DFT results

| Crystal | Symmetry | System | Theory | Result |
|---|---|---|---|---|
| layered hexagonal GaN alloyed with Be and Hf (8.33% and 8.33% of the cation sublattice, respectively), flat layers imposed | - | fully relaxed Ga40Be4Hf4N48 supercell, one special quasi-random structure | r2SCAN+rVV10 | ECN(Ga) 3.5; average first-shell bond length of Ga 1.939 Å; ECN(Be) 3.0; average first-shell bond length of Be 1.754 Å; ECN(Hf) 4.3; average first-shell bond length of Hf 2.053 Å |
| HfZrO4 | Pc | F on O's site next to Ti on Hf's site, polar orthorhombic phase, Hf and Zr in alternate (001) planes, charge +1, on the O site with 2 Hf at 2.04 to 2.13 Å and 1 Zr at 2.17 Å, atom: F with 1 Hf at 2.11 Å, 1 Zr at 2.27 Å, 1 Ti at 2.34 Å and 5 O at 2.45 to 2.71 Å, part of the defect | r²SCAN | ground-state q_Bader(F) -0.80 e |